Computed values

ωB97M-V//ωB97X-D3(BJ) predicts that gaseous MnS (name: manganese monosulfide) (remark: not checked against measurements; spin-contaminated) has a vertical ionization energy of 8.02 eV and an adiabatic ionization energy of 7.93 eV.
HSE06 on r2SCAN geometries gives an O atom (bonded to 3 In and 1 Zn; 3.30 Å from the defect) at interstitial H (charge +1; as a hydroxyl; nearest metals In at 2.5 Å, In at 2.7 Å, In at 2.7 Å, Zn at 2.8 Å and Zn at 2.9 Å) in amorphous oxide of In and Zn in the atomic ratio 1:1 (remark: such values missed their lab check; a learned potential made the glass; includes a lasting rearrangement of the glass) a quadrupole coupling C_Q of ¹⁷O of -2.23 MHz.
rev-vdW-DF2//r2SCAN+rVV10 predicts that the reaction F(g) → F(surface) on bare Ir(111) following fluorine adsorption, 7.9 × 10¹⁴ cm⁻² F added (0.76 nm² supercell) (remark: r2SCAN+rVV10 missed its lab check) has a mean reaction energy (from zero up to this coverage) of -3.59 eV.
r2SCAN+rVV10 predicts that the band of the wag of NH2 bonded to Al and Mo (mixed with the twist of NH2 bonded to Al and Mo; one mode per cell) at the reacting site after the step N-H* + MoO2Cl2 → N-MoO2Cl* + HCl on AlN(10-10) fully covered with Al–NH2 and N–H groups (one adsorbate per top-layer Al or N) (0.9 nm² surface cell) (remark: the product may have lower forms) has a share of the named motion in the band of 65 %.
rev-vdW-DF2//r2SCAN+rVV10 gives the reaction P2(g) → P2* (adsorption of a growth species) on clean Si(001)-(2×1) capped with a single atomic layer of Ge (2.36 nm² supercell) (remark: not checked against measurements) an adsorption energy (negative if bound) of -2.05 eV.
DFT-PBEsol predicts that W(211) slab has a d-band centre of top-layer W relative to the Fermi level of -0.02 eV.
ωB97M-V//ωB97X-D3(BJ) predicts that gaseous Cr(CO)2 (name: dicarbonylchromium) (remark: spin-contaminated) has a change in the cation's energy on relaxing from the neutral's geometry of -0.41 eV.
DFT (LDA) predicts that monoclinic P21/c ZrO2 (-2% biaxial strain relative to the polar phase's (101) plane, lowest-energy orientation for this phase) (remark: not checked against measurements; the monoclinic phase is strongly distorted) has a mean static permittivity (at fixed strain) of 25.3, a static permittivity normal to the film (at fixed strain, with its long axis at about 45° to the film's normal, its twofold axis in the film's plane and the normal within its acute angle) of 23.7, a mean optical permittivity of 5.30, a lowest principal static permittivity (at fixed strain) of 17.8, a middle principal static permittivity (at fixed strain) of 23.2 and a highest principal static permittivity (at fixed strain) of 35.0.
rev-vdW-DF2 predicts that atomic O adsorbed on Al-terminated RuAl(100) precovered with 14.0 O per nm² (supercell area of 1.07 nm²) (remark: this method missed its lab check on clean surfaces; the surface itself rearranges; the layer rearranges into a lower form than its reference; may include a further rebuilding of the surface) has a formation energy (against H2O(g) and H2(g)) of -1.58 eV and a change in adsorption energy from the clean surface (positive if weaker) of -0.48 eV.
HSE06 ΔSCF on r2SCAN geometries predicts that an O atom (neighbours In at 2.11 Å (which has 5 O), In at 2.23 Å (4 O), In at 2.25 Å (5 O), In at 2.34 Å (5 O); 2.09 Å from the defect) at an O vacancy (charge +2; the missing O was bonded to 4 In; nearest metals In at 2.1 Å, In at 2.3 Å, In at 2.7 Å, In at 2.9 Å and In at 3.2 Å) in amorphous In-Ga-Zn-O (In:Ga:Zn = 10:1:1) (remark: not checked against measurements; a learned potential made the glass; without the cell's charged background, about 0.2 eV higher per unit of positive charge) has a core-level O 1s binding-energy shift (relative to its element's mean in the defect-free film) of 0.69 eV.
ωB97M-V//r2SCAN+rVV10 gives the reaction Mo(MeCp)(CO)2(NO) → Mo(MeCp)(CO)(NO)* + CO (Mo(MeCp)(CO)2(NO) = dicarbonyl(methylcyclopentadienyl)(nitrosyl)molybdenum) at a full inhibitor layer of bis(dimethylamino)dimethylsilane (bound by SiMe2(NMe2)2 + H* → SiC4H12N* + C2H7N; 1.8 per nm²) on amorphous Al2O3 with 7.2 OH/nm² (surface cell area 1.11 nm²) (remark: not checked against measurements; an unconfirmed saddle; one patch of a glass that a learned potential made; the slab has a lower form) a transition-state energy (relative to the separated reactants) of 1.15 eV, an activation barrier (from the adsorbed state) of 1.86 eV and a shift of the transition-state energy by the inhibitor (inhibited less uninhibited surface, each at its best site) of 1.34 eV.
harmonic transition-state theory on RPBE//rev-vdW-DF2 predicts that the reaction Ir(C2H4)2(Cp)* → Ir(C2H4)2* + (Cp)* on Al/Ir-terminated IrAl(110) (remark: the path may rise further; a lower path, on which other bonds change too, may exist; only an estimate, as no saddle converged) has a log10 of the backward rate constant in s⁻¹ (300 °C, per site at unit coverages) of -17.3 and a log10 of the reaction probability per collision from the gas (300 °C) of -28.7.
DFT-HSE06 gives an N vacancy with added F near the interface of SiO2 on the polar faces of GaN (1.3 Å into the GaN from interface 1, the Ga face, (0001), of GaN against SiO2) (remark: one site in one model; its depth differs with its charge) a net spin moment (charge state +2) of 0.00 μB, a length of the F atom's shortest bond, to Ga (charge state +2) of 2.075 Å and an intrinsic atomic orbital (IAO) charge of the F atom (charge state +2) of -0.46 e.
DD-RSH-CAM gives a hydrogen dopant on a nitrogen site (HN) in sinoite (N2OSi2) a highest stable charge of 2 e and a lowest stable charge of -2 e.
a mean-field microkinetic model on r2SCAN+rVV10//rev-vdW-DF2 (worse than guessing on published processes) predicts that thermal ALD of NiAl on Al/Ni-terminated NiAl(110) from Ni(tmeda)Cl2, then Al(CH3)3 (doses: 10 Pa for 2 s then 100 Pa for 10 s, with 5 s purges, tmeda: tetramethylethylenediamine) (remark: this model missed its lab check; the model has no sink for the precursor's carbon, so any that stays limits growth; the precursor may be bound too weakly, as this method favours another spin; no growth of NiAl, with solid C favoured; that may be false, as this functional puts deposition too far uphill; not yet steady) has a net Al growth per cycle (300 °C) of 0.044 atoms/nm² and a net Ni growth per cycle (300 °C) of 0.00 atoms/nm².
r2SCAN with HSE06 band edges predicts that Si on In's site in bixbyite In2O3 in Ia-3 (on the 8a site with 6 O neighbours at a mean 2.18 Å, in the growth that favours it most, with chemical potentials relative to the elements of -3.03 eV for Si and -0.02 eV for In) (remark: not checked against measurements) has a formation energy with Fermi level at valence band top (charge +1) of -1.24 eV and a formation energy with Fermi level in mid gap of 0.06 eV.
r2SCAN+rVV10 gives Cu5 adsorbed on clean wurtzite ZnO(10-10) (most stable isomer not lying flat on the surface) a shortest Cu-Cu distance within the cluster of 2.31 Å, a shortest distance to a surface O atom of 1.95 Å, a net Bader charge on the cluster of 0.82 e, a net Hirshfeld spin moment on the cluster of 0.0 μB and an adhesion energy against the free cluster frozen in this shape (positive if bound) of 5.85 eV.
DD-RSH-CAM predicts that Y on Pb's site in Pb2ZrTiO6 in R3m (on the 3a site with 9 O neighbours at a mean 2.77 Å) (remark: this charge state isn't settled) has a distance from the Y atom to its nearest neighbour, O (charge +1) of 2.20 Å, a displacement of the Y atom from the lattice site (charge +1) of 0.46 Å, a distance from the Y atom to its nearest neighbour, O (charge 0) of 2.26 Å and a displacement of the Y atom from the lattice site (charge 0) of 0.10 Å.
HSE06 on r2SCAN+rVV10 geometries predicts that an isolated slab with 6 metal-atom layers built from bulk ferroelectric Pca21 HfO2 in the (001) orientation (polar axis c, with 1 × (O²⁻ added on the positive face and O²⁻ taken off on the negative face) per 26 Å² cell, faces named by its polarization as cut) (remark: not checked against measurements; the film left that phase as it relaxed, and what it became depends on the search; rough, as the bare film leaves this phase) has an energy change from the bare film (per pair of charges put on the faces, negative if favorable) of 0.000 eV.
BEEF-vdW on rescaled rev-vdW-DF2 geometries predicts that P substituting for one Mo atom at a depth of 1.7 Å in Si-terminated hexagonal MoSi2(10-11) (P does not stay on-site when relaxed) (remark: the same calculation in rev-vdW-DF2 missed its lab check on pure metals; metastable, as the impurity lies lower away from the site) has a substitution energy (P taken from gaseous PH3 minus 3/2 H2, Mo returned to solid Mo) of 1.79 eV and a segregation energy (from the like site 4.6 Å deep, negative if this site is favored) of -2.41 eV.
DFT-HSE06 gives N on O's site with added H near the interface of amorphous SiO2 on amorphous InGaZnO4 (model 2) (a-SiO2 side of interface 1, d = 1.8 Å) (remark: one site in one model; a metastable level; the passivant doesn't stay bonded at the defect; this method missed its lab check) a transition level above valence band of amorphous InGaZnO4 (+2/+1) of 1.11 eV and a transition level above valence band of amorphous InGaZnO4 (+1/0) of 0.52 eV.
HSE06 on r2SCAN geometries predicts that a Ga atom (bonded to 4 O; 3.39 Å from the defect) at an O vacancy (charge 0; the missing O was bonded to 2 In and 1 Ga; nearest metals In at 1.6 Å, In at 1.8 Å, In at 2.7 Å, Ga at 2.8 Å and Ga at 3.4 Å) in amorphous In-Ga-Zn-O (In:Ga:Zn = 2:1:1) (remark: such values missed their lab check; a learned potential made the glass) has a quadrupole coupling C_Q of ⁷¹Ga of 25.7 MHz.
ωB97M-V//ωB97X-D3(BJ) predicts that the gas-phase dissociation Mg(thd)2⁺ → Mg(thd) + thd⁺ (rearranged) (thd: 2,2,6,6-tetramethyl-3,5-heptanedionato) (remark: not checked against measurements) has a dissociation energy at 0 K of 3.95 eV.
DFT-HSE06 predicts that a germanium vacancy (V_Ge) near the interface of SiO2 with (001)-oriented Si0.75Ge0.25 biaxially strained to match silicon (2.1 Å into the Si0.75Ge0.25 from interface 1, at a site bonded to 1 Ge + 3 Si, Fermi level at the VBM of Si0.75Ge0.25, against Ge) (remark: one site in one model; a lower state of another sort isn't counted; not checked against measurements) has a formation energy (charge -1) of 2.76 eV.
ωB97X-D3(BJ) predicts that gaseous Ga(CH2SiMe3)Cl2 (name: dichloro(trimethylsilylmethyl)gallium) has a Hirshfeld charge on the Ga atom of 0.49 e, a Hirshfeld charge on the trimethylsilylmethyl ligand of -0.04 e and a Hirshfeld charge on each Cl atom of -0.23 e.
harmonic transition-state theory on RPBE//rev-vdW-DF2 gives *CH3 + *O → *CH2 + *OH on Ru(10-15) a log10 of the forward rate constant in s⁻¹ (200 °C, per site at unit coverages) of -4.3, a log10 of the forward rate constant in s⁻¹ (300 °C, per site at unit coverages) of -1.4, a log10 of the forward rate constant in s⁻¹ (400 °C, per site at unit coverages) of 0.7 and a log10 of the backward rate constant in s⁻¹ (300 °C, per site at unit coverages) of 2.0.
ωB97M-V//ωB97X-D3(BJ) gives gaseous CH2=C=CH2 (name: allene) a vertical ionization energy of 10.08 eV and an adiabatic ionization energy of 9.44 eV.
HSE06 on r2SCAN geometries gives an O atom (bonded to 2 In and 1 Ga at 1.81 to 2.14 Å) in amorphous In-Ga-Zn oxide (In:Ga:Zn = 2:2:1) (defect-free, quenched sample 8) (remark: such values missed their lab check; a learned potential made the glass; the sign means little, as η is near 1) a quadrupole coupling C_Q of ¹⁷O of 4.47 MHz.
HSE06 on r2SCAN geometries gives a Ga atom (bonded to 5 O; to 4 O without the defect; 2.63 Å from the defect) at interstitial H (charge +1; as a hydroxyl; nearest metals Ga at 2.6 Å, Zn at 2.7 Å, In at 2.7 Å, In at 3.0 Å and In at 3.0 Å) in melt-quenched amorphous InGaZnO4 (quench rate 270 K/ps) (remark: such values missed their lab check; a learned potential made the glass; includes a lasting rearrangement of the glass) a quadrupole coupling C_Q of ⁷¹Ga of 7.7 MHz.
r2SCAN+rVV10 gives the reaction MoF6 → MoF5* + F* at a full inhibitor layer of ethanol (bound by EtOH + OH* → C2H5O* + H2O; 3.4 per nm²) on amorphous SiO2 with 4.1 OH/nm² (surface cell area 1.45 nm²) (remark: not checked against measurements; one patch of a glass that a learned potential made; the slab has a lower form) a transition-state energy (relative to the separated reactants) of 0.26 eV, an activation barrier (from the adsorbed state) of 0.68 eV and a reaction energy (from the separated reactants to the adsorbed products) of -0.09 eV.
DFT-r2SCAN gives bulk GaN (P63mc) in which sulfur occupies 2.78% of the nitrogen positions (impurity density 1.2×10²¹ cm⁻³) (periodic neutral impurities, r2SCAN lattice of the undoped host, spin-orbit coupling neglected) (remark: the same calculation in HSE06 missed its lab check) an optical effective mass along c (undoped host with as many electrons in rigid bands) of 0.429 m_e and an optical effective mass perpendicular to c (undoped host with as many electrons in rigid bands) of 0.482 m_e.
scalar-relativistic MP2 gives an isolated pair of neutral Be and C atoms (lowest electronic state found, relative to the separate atoms) (remark: not checked against measurements) an interaction energy (0.25 Å apart) of 425.6 eV, an interaction energy (0.3 Å apart) of 284.0 eV, an interaction energy (0.35 Å apart) of 196.0 eV, an interaction energy (0.4 Å apart) of 139.8 eV, an interaction energy (0.45 Å apart) of 102.8 eV and an interaction energy (0.5 Å apart) of 77.94 eV.